Sr4Ni in Pm-3m was studied in DFT-r2SCAN, where its average QTAIM atomic volume of Sr equals 40.3 Å³ and its average QTAIM atomic volume of Ni equals 56.4 Å³.

BaMg2Ga4Al in R-3m was studied in DFT-r2SCAN, where its average QTAIM atomic volume of Ba equals 30.2 Å³, its average QTAIM atomic volume of Mg equals 8.2 Å³, its average QTAIM atomic volume of Ga equals 29.7 Å³ and its average QTAIM atomic volume of Al equals 15.5 Å³.